First-principles data

Crystal  Space group  Theory  Bulk modulus K [GPa]
TiWCuAl  F-43m  PBEsol  164
cubic La₃LuS₄  Pm3̄m  PBEsol  94